Compound; Symmetry; System; Method; Ionization energy [eV]
K2PtS2; Immm; (010) surface, 13.7 Å film; RPBE; 3.93